Relaxed structures from a DFT study of an ordered monolayer of the thiol C11H22S (R-SH → RS* + ½ H2, R = undec-10-enyl) on bare Ta(110)

They can include metastable forms, forms that only their symmetry keeps from distorting, and reference structures, such as a clean host or a free molecule. Many lattices were held, and may come from another functional. Learned potentials proposed many of the starting structures, and made any amorphous part.

A slab (22 C, 42 H, 2 S and 20 Ta atoms), relaxed in rev-vdW-DF2 with the first 10 atoms held:
86
Lattice="-6.6556 2.6893 0 -0.9508 -5.3786 0 0 0 42" pbc="T T F"
Ta -2.852 -4.034 1
Ta -6.656 -1.345 1
Ta -3.803 -1.345 1
Ta -0.951 -1.345 1
Ta -4.754 1.345 1
Ta -4.754 -2.689 3.329
Ta -1.902 -2.689 3.329
Ta -5.705 0 3.329
Ta -2.852 0 3.329
Ta 0 0 3.329
Ta -6.676 -1.386 5.608
Ta -3.785 -1.326 5.608
Ta -0.928 -1.339 5.643
Ta -2.861 -4.033 5.694
Ta -4.735 1.338 5.656
Ta -4.634 -2.578 7.945
Ta -1.849 -2.599 7.937
Ta -5.77 -0.158 7.854
Ta -2.896 -0.014 8.059
Ta -6.594 2.57 8.091
S -4.781 1.247 9.536
S -2.308 -4.243 9.669
H -5.31 -0.316 11.25
C -4.898 0.705 11.322
C -2.217 -3.933 11.491
H -3.985 -2.669 11.56
H -1.14 -3.849 11.711
H -2.465 -1.792 11.683
H -3.863 0.64 11.694
H -6.772 1.659 11.656
C -2.976 -2.718 12.007
H -1.642 0.521 11.96
H -6.321 -2.712 12.05
C -5.772 1.637 12.128
C -3.065 -2.816 13.536
C -5.896 1.252 13.605
H -6.315 0.23 13.69
H -3.486 -3.808 13.796
H -4.913 -1.715 13.772
H -1.129 -0.437 13.931
H -2.044 -2.812 13.965
H -3.464 -0.749 14.081
H -4.892 1.21 14.066
C -3.908 -1.752 14.234
H -7.321 -2.122 14.26
C -0.119 -0.457 14.383
C -4.042 -2.043 15.732
H -4.46 -3.062 15.858
C -0.248 -0.772 15.87
H -0.669 -1.789 15.996
H -5.912 -0.999 16.022
H -2.117 0.286 16.134
H -3.035 -2.078 16.19
H -5.899 1.887 16.334
H -4.484 -0.036 16.412
H -1.636 -4.133 16.517
C -4.914 -1.053 16.498
C -1.122 0.233 16.619
C -5.078 -1.413 17.976
H -5.514 -2.429 18.056
C -1.298 -0.101 18.099
H -1.745 -1.11 18.195
H -6.942 -0.356 18.269
H -3.154 0.977 18.365
H -4.082 -1.479 18.454
H -0.305 -0.168 18.584
H -5.509 0.583 18.694
H -2.665 -3.465 18.773
C -5.95 -0.43 18.753
C -3.114 -4.473 18.853
C -6.131 -0.82 20.227
H -6.577 -1.835 20.264
C -2.348 0.547 20.334
H -2.797 -0.466 20.392
H -1.355 -2.394 20.555
H -4.225 1.671 20.632
H -5.148 -0.897 20.722
H -1.365 0.478 20.832
C -7.013 0.128 20.981
C -4.177 -3.862 21.062
C -6.678 0.762 22.108
C -3.84 -3.192 22.168
H -2.857 -3.314 22.631
H -0.72 -1.254 22.614
H -5.697 0.627 22.571
H -4.535 -2.503 22.653

A slab (22 C, 42 H, 2 S and 20 Ta atoms), relaxed in rev-vdW-DF2 with the first 10 atoms held:
86
Lattice="6.6556 5.3786 0 -3.8032 2.6893 0 0 0 42" pbc="T T F"
Ta -1.902 1.345 1
Ta 0.951 1.345 1
Ta 0 4.034 1
Ta 2.852 4.034 1
Ta 1.902 6.723 1
Ta 0 0 3.329
Ta -0.951 2.689 3.329
Ta 1.902 2.689 3.329
Ta 0.951 5.379 3.329
Ta 3.803 5.379 3.329
Ta 0.926 1.321 5.597
Ta -1.905 1.353 5.629
Ta 2.859 4.027 5.633
Ta 0.026 4.063 5.61
Ta 1.897 6.719 5.698
Ta 1.838 2.603 7.889
Ta -0.887 2.775 7.901
Ta 0.012 0.044 7.976
Ta 3.803 5.399 7.985
Ta 0.948 5.325 8.061
S 3.006 3.806 9.625
S -2.083 1.628 9.694
H 0.641 0.583 11.066
C -2.648 2.331 11.332
C 2.566 4.06 11.415
H 1.978 4.992 11.408
H -0.726 3.21 11.726
H 1.897 3.222 11.674
H 3.278 6.999 11.754
H 4.534 4.812 11.886
C -1.467 2.581 12.258
C 3.765 4.159 12.344
H -0.963 1.621 12.48
H 0.421 5.851 12.464
H 1.47 1.555 13.343
C -1.888 3.256 13.568
H 2.899 5.71 13.574
C 3.359 4.713 13.713
H -2.69 2.661 14.048
H 0.065 4.037 14.092
H 2.567 4.073 14.15
H 5.33 5.428 14.245
C -0.735 3.428 14.559
C 4.516 4.832 14.704
H -0.284 2.438 14.767
H 1.139 6.519 14.9
H 2.204 2.38 15.677
H 3.663 6.476 15.82
C -1.163 4.072 15.879
C 4.1 5.479 16.025
H -1.977 3.47 16.329
H 0.788 4.82 16.447
H 3.289 4.88 16.485
H -0.604 0.86 16.57
C -0.025 4.212 16.892
C 5.245 5.629 17.025
H 0.413 3.215 17.089
H 5.691 4.636 17.226
H 2.885 3.143 18.018
H -2.301 1.874 18.145
C -0.461 4.844 18.216
C 4.815 6.267 18.347
H -1.257 4.224 18.672
H 1.473 5.648 18.762
H 4.021 5.648 18.81
H 0.079 1.723 18.894
C 0.687 5.01 19.212
C -0.69 1.06 19.337
H 1.161 4.028 19.396
H 6.462 5.464 19.499
H 3.534 3.884 20.365
H -1.666 2.582 20.529
C 0.254 5.615 20.556
C -1.129 1.627 20.696
H -0.481 4.953 21.05
H 2.192 6.537 21.091
H 4.803 6.318 21.172
H 0.781 2.585 21.272
C 1.416 5.859 21.473
C 0.03 1.86 21.618
C 1.577 5.311 22.681
C 0.216 1.248 22.79
H 0.832 4.628 23.101
H -0.505 0.518 23.172
H 2.458 5.522 23.292
H 1.092 1.451 23.411

A slab (22 C, 42 H, 2 S and 20 Ta atoms), relaxed in rev-vdW-DF2 with the first 10 atoms held:
86
Lattice="6.6556 5.3786 0 -3.8032 2.6893 0 0 0 42" pbc="T T F"
Ta -1.902 1.345 1
Ta 0.951 1.345 1
Ta 0 4.034 1
Ta 2.852 4.034 1
Ta 1.902 6.723 1
Ta 0 0 3.329
Ta -0.951 2.689 3.329
Ta 1.902 2.689 3.329
Ta 0.951 5.379 3.329
Ta 3.803 5.379 3.329
Ta 0.952 1.35 5.627
Ta -0.02 4.007 5.598
Ta 2.883 4.062 5.61
Ta 1.911 6.714 5.633
Ta 4.754 6.717 5.701
Ta 1.976 2.769 7.898
Ta 0.897 5.285 7.89
Ta 0.006 0.014 7.981
Ta -0.925 2.727 7.983
Ta 3.809 5.318 8.068
S 2.063 6.493 9.624
S 0.808 1.601 9.691
H -0.241 3.264 11.06
C 0.26 2.318 11.33
H 4.868 5.001 11.417
C 1.642 6.753 11.418
H 2.194 3.177 11.706
H 0.966 5.921 11.683
H -0.477 1.619 11.759
H 3.624 7.48 11.87
C 1.45 2.557 12.246
C 2.85 6.838 12.336
H 1.945 1.593 12.469
H 3.297 5.835 12.455
H 0.605 4.233 13.33
C 1.045 3.242 13.555
H 5.815 5.712 13.57
C 2.464 7.4 13.708
H 0.242 2.656 14.046
H 3.007 4.013 14.056
H -2.209 2.724 14.216
H 1.671 6.769 14.156
C 2.209 3.409 14.534
H 2.657 2.418 14.738
C 3.633 7.514 14.685
H 4.054 6.508 14.878
H 1.368 5.057 15.661
H -0.05 1.095 15.81
C 1.801 4.057 15.858
C -3.419 2.785 16.011
H 0.989 3.46 16.319
H 3.765 4.792 16.397
H -1.456 3.534 16.527
H 2.429 7.57 16.482
C 2.953 4.191 16.854
C -2.258 2.929 16.994
H 3.387 3.191 17.045
H -1.816 1.933 17.186
H 2.09 5.818 17.992
H 0.683 1.866 18.133
C 2.543 4.827 18.183
C -2.663 3.566 18.324
H 1.75 4.213 18.655
H 4.494 5.612 18.692
H -3.453 2.95 18.798
H -0.734 4.395 18.845
C 3.71 4.984 19.159
C -1.494 3.727 19.295
H 4.177 3.998 19.339
H -0.996 2.75 19.436
H 2.795 6.565 20.322
H 1.34 2.535 20.526
C 3.308 5.601 20.508
C 1.896 1.588 20.669
H -1.384 1.113 21
H 2.572 4.952 21.017
H -2.606 3.574 21.158
H -0.001 5.265 21.204
C 4.49 5.831 21.402
C -0.727 4.52 21.561
C 4.666 5.287 22.609
C -0.492 3.897 22.718
H 3.918 4.622 23.049
H -1.185 3.145 23.111
H 5.564 5.486 23.2
H 0.4 4.108 23.313

A slab (11 C, 21 H, 1 S and 12 Ta atoms), relaxed in rev-vdW-DF2 with the first 6 atoms held:
45
Lattice="4.754 2.6893 0 -3.8032 2.6893 0 0 0 42" pbc="T T F"
Ta -1.902 1.345 1
Ta 0.951 1.345 1
Ta 0 4.034 1
Ta 0 0 3.329
Ta -0.951 2.689 3.329
Ta 1.902 2.689 3.329
Ta -1.877 1.381 5.635
Ta -0.027 3.998 5.636
Ta 0.952 1.344 5.676
Ta 1.969 2.787 7.906
Ta 0.882 5.284 7.908
Ta -0.943 2.685 8.081
S 1.014 1.3 9.563
C 0.886 1.458 11.411
H 2.108 3.226 11.4
H -0.097 1.928 11.584
H 2.982 1.756 11.846
H -2.944 3.117 11.807
C 2.021 2.289 11.986
H -1.718 1.698 13.478
C 1.793 2.614 13.465
H 0.829 3.149 13.572
H 1.683 1.676 14.045
H 3.87 2.92 14.005
C 2.907 3.464 14.078
H -0.857 2.917 15.549
C 2.64 3.843 15.534
H 1.678 4.39 15.598
H -0.048 1.45 16.107
H 2.501 2.921 16.134
C -1.007 2.003 16.158
C -1.286 2.402 17.606
H -0.026 4.166 17.635
H -2.239 2.966 17.656
H -1.449 1.492 18.217
H 0.79 2.688 18.159
C -0.168 3.239 18.227
C -0.432 3.607 19.695
H 2.411 1.469 19.754
H 4.632 2.732 19.808
H -0.558 2.684 20.29
C 0.659 4.447 20.287
C 1.43 4.088 21.318
H -2.536 2.048 21.703
H 1.294 3.126 21.823

A slab (11 C, 21 H, 1 S and 12 Ta atoms), relaxed in rev-vdW-DF2 with the first 6 atoms held:
45
Lattice="4.754 2.6893 0 -3.8032 2.6893 0 0 0 42" pbc="T T F"
Ta -1.902 1.345 1
Ta 0.951 1.345 1
Ta 0 4.034 1
Ta 0 0 3.329
Ta -0.951 2.689 3.329
Ta 1.902 2.689 3.329
Ta 0.975 1.38 5.635
Ta 2.825 3.998 5.634
Ta 0 4.033 5.677
Ta 0.07 0.097 7.909
Ta -1.022 2.589 7.904
Ta 1.9 2.686 8.079
S -0.021 4.04 9.563
H 2.919 3.443 11.357
C -0.215 4.084 11.412
H -1.182 3.585 11.595
H -0.14 0.566 11.801
H 0.593 3.459 11.828
C 3.61 2.815 11.954
H -2.169 2.241 13.423
C 3.218 2.86 13.434
H 2.203 2.43 13.553
H -0.495 2.002 13.943
C -1.517 1.58 14.028
H 3.891 2.206 14.022
H 1.203 1 15.488
C -1.97 1.618 15.487
H 1.763 3.881 15.563
H -0.938 3.441 16.034
H -1.322 0.952 16.091
C -1.962 3.019 16.097
H 0.775 2.445 17.583
H -3.467 2.651 17.61
C -2.434 3.049 17.551
H 2.441 2.16 18.103
C 1.412 1.756 18.172
H -1.814 2.359 18.156
C 0.964 1.773 19.642
H -0.074 1.388 19.699
H 0.409 3.914 19.771
H 1.591 1.078 20.228
C 1.026 3.141 20.252
C 1.781 3.475 21.303
H 1.793 4.491 21.703
H 2.41 2.735 21.808

A slab (11 C, 21 H, 1 S and 12 Ta atoms), relaxed in rev-vdW-DF2 with the first 6 atoms held:
45
Lattice="4.754 2.6893 0 -3.8032 2.6893 0 0 0 42" pbc="T T F"
Ta -1.902 1.345 1
Ta 0.951 1.345 1
Ta 0 4.034 1
Ta 0 0 3.329
Ta -0.951 2.689 3.329
Ta 1.902 2.689 3.329
Ta -1.875 1.382 5.634
Ta -0.024 3.999 5.636
Ta 0.949 1.346 5.677
Ta 1.971 2.786 7.901
Ta 0.884 5.284 7.911
Ta -0.958 2.697 8.08
S 0.884 1.4 9.561
H 2.354 3.104 11.309
C 1.143 1.331 11.403
H -1.874 3.259 11.541
H 0.203 0.951 11.839
H 0.716 3.393 11.902
C 1.563 2.682 11.96
H -1.506 1.699 13.295
H 2.931 1.859 13.413
C 2.08 2.568 13.398
H 1.303 2.121 14.05
C 2.532 3.905 13.988
H 1.666 4.593 14.052
H -0.65 3.041 15.274
H 4.094 3.139 15.269
C 3.186 3.766 15.364
C -1.199 2.416 16.005
H 2.508 3.213 16.043
H -2.129 2.967 16.236
H 0.64 1.881 17.007
C -0.36 2.273 17.275
H 0.181 4.376 17.392
H -0.811 1.511 17.94
C -0.197 3.577 18.057
H -1.191 3.907 18.41
H 1.78 3.258 18.906
C 0.747 3.422 19.259
H 0.456 2.5 19.801
C 0.722 4.572 20.219
H -1.95 2.285 20.294
H 3.537 2.167 20.606
C -2.953 2.545 20.648
H 0.777 0.661 21.382

A slab (22 C, 42 H, 2 S and 28 Ta atoms), relaxed in rev-vdW-DF2 with the first 14 atoms held:
94
Lattice="8.5572 8.0679 0 -3.8032 2.6893 0 0 0 42" pbc="T T F"
Ta -1.902 1.345 1
Ta 0.951 1.345 1
Ta 0 4.034 1
Ta 2.852 4.034 1
Ta 1.902 6.723 1
Ta 4.754 6.723 1
Ta 3.803 9.412 1
Ta 0 0 3.329
Ta -0.951 2.689 3.329
Ta 1.902 2.689 3.329
Ta 0.951 5.379 3.329
Ta 3.803 5.379 3.329
Ta 2.852 8.068 3.329
Ta 5.705 8.068 3.329
Ta 2.854 4.035 5.549
Ta -1.89 1.368 5.64
Ta 3.787 9.389 5.644
Ta 0.943 1.34 5.676
Ta -0.018 4.014 5.658
Ta 1.92 6.743 5.662
Ta 4.757 6.724 5.677
Ta 0.95 5.378 7.839
Ta 1.973 2.798 7.874
Ta 3.723 5.258 7.893
Ta 5.768 8.158 7.928
Ta 4.685 10.671 7.943
Ta -0.976 2.689 8.066
Ta 2.869 8.061 8.082
S 0.884 1.466 9.581
S 4.777 6.653 9.565
H 0.004 3.823 10.984
H 1.736 3.751 11.26
H 4.008 8.779 11.325
C 0.74 1.844 11.406
C 4.659 6.733 11.423
C 0.772 3.347 11.627
H 5.735 8.591 11.588
H -0.214 1.388 11.721
H 3.691 6.265 11.67
H 5.475 6.102 11.813
H -2.23 4.01 11.904
C 4.751 8.176 11.884
H -0.178 5.741 12.624
H 1.555 5.662 12.942
C 0.547 3.75 13.085
H 7.669 7.704 13.166
C 0.576 5.268 13.283
H -0.427 3.354 13.438
C 4.532 8.356 13.388
H -2.963 2.165 13.484
H 1.313 3.281 13.732
H 3.544 7.941 13.673
C 4.602 9.833 13.775
H 5.282 7.777 13.96
H 3.428 5 14.322
H 5.161 4.899 14.656
C 0.334 5.681 14.734
H -1.075 1.398 14.924
C 4.175 4.502 14.971
H -0.646 5.285 15.069
H 0.66 1.255 15.219
C 4.356 10.129 15.252
H 1.086 5.194 15.385
C -0.327 0.87 15.549
H 7.166 7.049 15.549
H 5.093 9.587 15.876
H 3.25 6.906 16.09
C 3.918 4.872 16.432
H 4.979 6.764 16.42
H -1.196 3.269 16.634
H 2.923 4.491 16.735
C 3.988 6.371 16.718
H 0.543 3.113 16.9
C -0.543 1.24 17.015
H 0.843 7.03 17.075
C -0.441 2.747 17.254
H 7.023 8.946 17.352
H 0.204 0.715 17.64
H 3.071 8.791 17.911
C 3.735 6.7 18.197
H 2.535 2.546 18.363
H 2.743 6.291 18.476
C 3.771 8.169 18.486
C -0.627 3.149 18.725
H 4.478 6.18 18.829
C -0.542 4.632 18.926
H -1.616 2.782 19.064
H 0.129 2.643 19.352
C 4.585 8.76 19.366
H 4.561 9.839 19.532
C 0.348 5.252 19.705
H 0.363 6.34 19.806
H 5.299 8.181 19.96
H 1.088 4.69 20.284

A slab (22 C, 42 H, 2 S and 28 Ta atoms), relaxed in rev-vdW-DF2 with the first 14 atoms held:
94
Lattice="0 8.0679 0 -6.6556 2.6893 0 0 0 42" pbc="T T F"
Ta -1.902 1.345 1
Ta -5.705 4.034 1
Ta -2.852 4.034 1
Ta 0 4.034 1
Ta -3.803 6.723 1
Ta -0.951 6.723 1
Ta -4.754 9.412 1
Ta 0 0 3.329
Ta -3.803 2.689 3.329
Ta -0.951 2.689 3.329
Ta -4.754 5.379 3.329
Ta -1.902 5.379 3.329
Ta -5.705 8.068 3.329
Ta -2.852 8.068 3.329
Ta -1.878 1.379 5.606
Ta -5.71 4.014 5.624
Ta -3.8 6.745 5.624
Ta -0.969 6.696 5.61
Ta 0 4.018 5.692
Ta -2.861 4.053 5.684
Ta -4.756 9.411 5.671
Ta -0.066 7.882 7.891
Ta -2.773 8.258 7.883
Ta -3.806 2.747 7.965
Ta -0.99 2.699 8.026
Ta -4.753 5.366 7.961
Ta -1.884 5.396 7.99
Ta -5.713 8.013 7.983
S -5.994 4.069 9.577
S -3.62 6.773 9.584
H -1.092 6.691 11.013
H -3.685 3.709 11.169
H -1.797 5.087 11.167
H -4.549 2.182 11.309
C -5.809 3.92 11.418
C -3.207 6.702 11.407
C -1.823 6.107 11.604
C -4.503 3.208 11.724
H -0.044 0.682 11.77
H -5.845 4.95 11.812
H -3.272 7.748 11.75
H -4.001 6.114 11.893
H -5.918 8.683 12.626
H -2.021 3.082 12.836
H -0.005 4.404 12.812
H -2.773 1.499 13.023
C -1.383 6.053 13.068
C -4.148 3.16 13.211
C -6.65 8.118 13.235
C -2.772 2.529 13.434
H -1.378 7.076 13.493
H -4.153 4.186 13.631
H -2.118 5.481 13.667
H -4.918 2.598 13.773
H -4.058 8.002 14.284
H -0.21 2.457 14.507
H -4.808 6.412 14.463
H -0.939 0.857 14.674
C -6.185 8.068 14.692
C -2.339 2.493 14.896
C -4.803 7.439 14.88
C -0.952 1.883 15.095
H -6.173 9.097 15.103
H -2.346 3.522 15.308
H -0.27 4.824 15.299
H -3.081 1.928 15.494
H -2.228 7.31 15.915
H -2.975 5.723 16.121
H -5.042 4.468 16.172
H -5.782 2.876 16.35
C -4.349 7.389 16.341
C -2.969 6.756 16.523
C -0.517 1.836 16.559
C -5.792 3.904 16.76
H -4.337 8.414 16.762
H -5.095 6.829 16.936
H -0.526 2.862 16.978
H -1.266 1.268 17.143
H -0.342 6.645 17.507
H -3.186 3.75 17.837
C -2.497 6.731 17.985
C -1.11 6.182 18.141
C -5.36 3.866 18.232
C -3.992 3.285 18.422
H -2.523 7.77 18.368
H -5.375 4.904 18.623
H -3.203 6.155 18.609
H -6.095 3.297 18.829
C -0.751 5.196 18.968
H -6.369 7.548 19.033
C -3.692 2.267 19.233
H -2.667 1.903 19.335
H -1.477 4.7 19.619
H -4.459 9.839 19.837

A slab (22 C, 42 H, 2 S and 28 Ta atoms), relaxed in rev-vdW-DF2 with the first 14 atoms held:
94
Lattice="-9.5081 2.6893 0 -0.9508 -5.3786 0 0 0 42" pbc="T T F"
Ta -2.852 -4.034 1
Ta -9.508 -1.345 1
Ta -6.656 -1.345 1
Ta -3.803 -1.345 1
Ta -0.951 -1.345 1
Ta -7.606 1.345 1
Ta -4.754 1.345 1
Ta -7.606 -2.689 3.329
Ta -4.754 -2.689 3.329
Ta -1.902 -2.689 3.329
Ta -8.557 0 3.329
Ta -5.705 0 3.329
Ta -2.852 0 3.329
Ta 0 0 3.329
Ta -5.69 -4.004 5.636
Ta -3.819 -1.374 5.635
Ta -0.935 -1.306 5.607
Ta -7.615 1.312 5.613
Ta -2.848 -4.035 5.66
Ta -9.507 -1.348 5.697
Ta -6.659 -1.344 5.663
Ta -7.742 -2.812 7.923
Ta -1.758 -2.563 7.886
Ta -2.93 -0.104 7.921
Ta -5.626 0.108 7.915
Ta -8.475 0.015 7.972
Ta -0.065 -0.02 7.99
Ta -4.742 -2.691 8.07
S -2.835 -3.983 9.515
S -6.611 -1.401 9.537
H -1.242 -2.257 10.925
H -5.403 0.513 11.228
C -2.793 -3.684 11.357
C -6.767 -1.136 11.376
H -3.687 -3.067 11.543
H -7.72 -0.589 11.484
C -1.513 -2.957 11.742
H -2.921 -4.662 11.847
H -0.678 -3.681 11.803
H -6.87 -2.136 11.832
H -4.675 -0.954 11.884
C -5.593 -0.337 11.914
H -9.582 1.92 12.474
H -2.486 -1.452 12.941
C -1.637 -2.158 13.04
H -5.313 -3.617 13.065
C -5.828 0.205 13.329
H -6.723 0.856 13.318
C -0.364 -1.372 13.358
H -9.039 0.607 13.524
C -4.625 1.004 13.83
H -1.891 -2.819 13.889
H -3.745 0.335 13.901
H -6.055 -0.622 14.032
H -9.39 -1.759 14.065
H -1.339 0.25 14.402
C -0.511 -0.464 14.579
H -4.274 -2.167 14.759
C -9.7 -2.378 14.93
H -8.875 -3.096 15.099
H -6.642 -2.976 15.089
C -5.777 -3.662 15.168
H -0.819 -1.07 15.452
C -4.537 -2.867 15.577
H -3.677 -3.56 15.664
H -8.292 -0.078 15.688
H -1.184 -3.47 16
H -5.083 0.984 15.957
C -9.862 -1.494 16.168
H -3.192 -0.581 16.389
C -8.6 -0.715 16.54
H -7.766 -1.42 16.712
H -5.524 -1.372 16.804
C -4.674 -2.076 16.878
H -10.171 -2.12 17.026
H -2.538 -1.992 17.226
C -3.4 -1.298 17.207
H -7.245 1.649 17.262
H -9.669 0.811 17.636
H -4.917 -2.763 17.712
C -8.787 0.158 17.789
H -3.003 -4.294 18.03
C -7.601 1.023 18.092
C -3.455 -0.544 18.544
H -4.355 0.101 18.545
H -9.021 -0.479 18.662
C -2.23 0.29 18.768
C -6.967 1.094 19.266
H -7.068 -3.615 19.418
H -3.579 -1.264 19.372
H -1.405 -4.635 19.842
C -1.342 0.115 19.751
H -7.28 0.488 20.121
H -1.473 -0.668 20.504
